Computed values

* the gas-phase reaction Mo(iPr-amd)3 + NH3 → Mo(NH2)(iPr-amd)2 + HiPr-amd, iPr-amd: N,N'-diisopropylacetamidinato: transition-state theory on ωB97M-V//PBE0-D3(BJ) (remark: not checked against measurements; the saddle lies below the separated products; a ground state's spin is unsure; the barrier from the reactants' complex may be much higher) log10 k_eff (s⁻¹) per molecule at 100 Pa co-reactant pressure and 200 °C -2.8, log10 k_eff (s⁻¹) per molecule at 100 Pa co-reactant pressure and 300 °C -0.4, log10 k_eff (s⁻¹) per molecule at 100 Pa co-reactant pressure and 400 °C 0.0
* gas-phase reaction Ir(iPr-amd)(CO)2 + NH3 → Ir(NH2)(CO)2 + HiPr-amd, iPr-amd: N,N'-diisopropylacetamidinato: transition-state theory on CCSD(T)//PBE0-D3(BJ) (remark: not checked against measurements; the saddle lies below the separated products; the barrier from the reactants' complex may be much higher) log10 k_eff (s⁻¹) per molecule at 100 Pa co-reactant pressure and 400 °C -1.8
* gas-phase reaction Cr(Me-amd)3 + H2O → Cr(OH)(Me-amd)2 + HMe-amd, Me-amd: N,N'-dimethylacetamidinato: transition-state theory on r²SCAN-D4//PBE0-D3(BJ) (remark: not checked against measurements; the saddle lies below the separated products; a lower saddle may have been missed; the barrier from the reactants' complex may be much higher) log10 k_eff (s⁻¹) per molecule at 100 Pa co-reactant pressure and 200 °C -0.8, log10 k_eff (s⁻¹) per molecule at 100 Pa co-reactant pressure and 300 °C -0.3, log10 k_eff (s⁻¹) per molecule at 100 Pa co-reactant pressure and 400 °C 0.0
* gas-phase reaction La(OtBu)3 + NH3 → La(NH2)(OtBu)2 + tBuOH: transition-state theory on r²SCAN-D4//PBE0-D3(BJ) (remark: not checked against measurements; the saddle lies below the separated products; the reactants first form a complex; the barrier from the reactants' complex may be much higher) log10 k_eff (s⁻¹) per molecule at 100 Pa co-reactant pressure and 200 °C -1.0, log10 k_eff (s⁻¹) per molecule at 100 Pa co-reactant pressure and 300 °C 0.9, log10 k_eff (s⁻¹) per molecule at 100 Pa co-reactant pressure and 400 °C 2.2